Computed values

scheelite-type europium orthovanadate | TM | largest spin moment on one atom: 5.885 μB
Sc2CrH6 (Fm-3m), neutral H vacancy, 36-atom cell | GGA-PBEsol (remark: doubtful: the result may have an error that comes from the set-up or the analysis) | largest spin moment on one atom: 0.121 μB
Cs2KMoBrCl5 (I4mm) | optPBE-vdW | largest spin moment on one atom: 2.440 μB | energy of mixing from Cs2KMoBr6 and Cs2KMoCl6 in the Fm-3m structure: 2.104 meV/atom
Rb2VCl4Br2 (I4/mmm) | HSE | largest spin moment on one atom: 1.094 μB